{"formula": "manganese(II) titanate", "sg": "Pnma", "xc": "a study of an altermagnet's splitting in HSE06 (with r2SCAN+U's k-mesh correction)", "remark": "from a coarse k-mesh", "mean AM spin splitting at the HSE06 level [eV]": 0.033}
{"formula": "LuCoH3", "sg": "Cmcm", "xc": "a test of r2SCAN's magnetic order (no splitting calculated)", "mean AM spin splitting at the HSE06 level [eV]": 0.000}
{"formula": "Cu2Ni2PdF10", "sg": "P21/c", "xc": "a study of an altermagnet's splitting in HSE06 (with r2SCAN+U's k-mesh correction)", "remark": "from a coarse k-mesh", "mean AM spin splitting at the HSE06 level [eV]": 0.041}
{"formula": "PbCuFeS3", "sg": "Cc", "xc": "a test of r2SCAN's magnetic order (no splitting calculated)", "mean AM spin splitting at the HSE06 level [eV]": 0.000}
{"formula": "PbLa2CuO6", "sg": "P21/c", "xc": "a test of r2SCAN's magnetic order (no splitting calculated)", "mean AM spin splitting at the HSE06 level [eV]": 0.000}
{"formula": "Co2O(PO4)", "sg": "C2/c", "xc": "a study of an altermagnet's splitting in HSE06 (with r2SCAN+U's k-mesh correction)", "remark": "from a coarse k-mesh", "mean AM spin splitting at the HSE06 level [eV]": 0.083}
{"formula": "KTlRuF6", "sg": "I-4m2", "xc": "a test of r2SCAN's magnetic order (no splitting calculated)", "mean AM spin splitting at the HSE06 level [eV]": 0.000}
{"formula": "RbMn2As2H", "sg": "I4mm", "xc": "a study of an altermagnet's splitting in HSE06 (with r2SCAN's k-mesh correction)", "remark": "from a coarse k-mesh", "mean AM spin splitting at the HSE06 level [eV]": 0.317}
{"formula": "Pd3F8", "sg": "C2/m", "xc": "a test of r2SCAN's magnetic order (no splitting calculated)", "mean AM spin splitting at the HSE06 level [eV]": 0.000}
{"formula": "Cr(SO4)F", "sg": "C2/c", "xc": "a test of r2SCAN+U's magnetic order (no splitting calculated)", "mean AM spin splitting at the HSE06 level [eV]": 0.000}
{"formula": "CuSO4·H2O", "sg": "C2/c", "xc": "a test of r2SCAN+rVV10's magnetic order (no splitting calculated)", "mean AM spin splitting at the HSE06 level [eV]": 0.000}
{"formula": "cobalt(II) carbonate", "sg": "R-3c", "xc": "a study of an altermagnet's splitting in HSE06 (with r2SCAN+U's k-mesh correction)", "remark": "from a coarse k-mesh", "mean AM spin splitting at the HSE06 level [eV]": 0.050}
{"formula": "NaCuFe2Se4", "sg": "Cm", "xc": "a study of an altermagnet's splitting in HSE06 (with r2SCAN+rVV10's k-mesh correction)", "remark": "from a coarse k-mesh", "mean AM spin splitting at the HSE06 level [eV]": 0.091}
{"formula": "cesium chromium trichloride", "sg": "C2221", "xc": "a study of an altermagnet's splitting in HSE06 (with r2SCAN+rVV10's k-mesh correction)", "remark": "from a coarse k-mesh", "mean AM spin splitting at the HSE06 level [eV]": 0.003}
{"formula": "LiFeScSe3", "sg": "P6322", "xc": "a study of an altermagnet's splitting in HSE06 (with r2SCAN+rVV10's k-mesh correction)", "mean AM spin splitting at the HSE06 level [eV]": 0.094}
{"formula": "La2CoO3F3", "sg": "C2/c", "xc": "a study of an altermagnet's splitting in HSE06 (with r2SCAN's k-mesh correction)", "mean AM spin splitting at the HSE06 level [eV]": 0.023}
{"formula": "Ag2NiF6", "sg": "P21/c", "xc": "a test of r2SCAN's magnetic order (no splitting calculated)", "mean AM spin splitting at the HSE06 level [eV]": 0.000}
{"formula": "sodium tetrafluoroferrate", "sg": "I41md", "xc": "a study of an altermagnet's splitting in HSE06 (with r2SCAN+U's k-mesh correction)", "mean AM spin splitting at the HSE06 level [eV]": 0.057}
{"formula": "Co2(PO4)F", "sg": "C2/m", "xc": "a test of r2SCAN+U's magnetic order (no splitting calculated)", "mean AM spin splitting at the HSE06 level [eV]": 0.000}
{"formula": "Ba2LuRuO6", "sg": "Fm-3m", "xc": "a test of r2SCAN's magnetic order (no splitting calculated)", "mean AM spin splitting at the HSE06 level [eV]": 0.000}
{"formula": "KMn2CuSb2", "sg": "I41md", "xc": "a study of an altermagnet's splitting in HSE06 (with r2SCAN's k-mesh correction)", "remark": "from a coarse k-mesh", "mean AM spin splitting at the HSE06 level [eV]": 0.116}
{"formula": "Fe2VO5", "sg": "C2/c", "xc": "a study of an altermagnet's splitting in HSE06 (with PBE+U's k-mesh correction)", "mean AM spin splitting at the HSE06 level [eV]": 0.233}
{"formula": "Mn2TeI2", "sg": "Cc", "xc": "a study of an altermagnet's splitting in HSE06 (with r2SCAN's k-mesh correction)", "remark": "from a coarse k-mesh", "mean AM spin splitting at the HSE06 level [eV]": 0.075}
{"formula": "lanthanum cobalt oxide", "sg": "Pnma", "xc": "a test of r2SCAN's magnetic order (no splitting calculated)", "mean AM spin splitting at the HSE06 level [eV]": 0.000}